r2SCAN+rVV10 predicts that tetragonal Ga₄MgMnSe₈ (P4̄) has a mean local plus induced spin moment per Mn atom of 5 μ_B.